Crystal & Symmetry & Case & Method & Result \\
\hline
Ga₁₂PdTb₄ & Im-3m & - & r²SCAN & formation enthalpy -0.7 eV atom⁻¹ \\
AlRbP & P6₃/mmc & (0001) facet & r²SCAN & E_surf 0.2 J/m^2 \\
Al₄Ag₃ & R-3m & - & DFT-LDA & formation enthalpy -0.1 eV atom⁻¹ \\
IST & Immm & - & Meep, on r2SCAN+rVV10 & extinction ratio of the wire-grid polariser at a wavelength of 193 nm 14.1 dB; pass-axis transmittance of the wire grid at 193 nm 27 % \\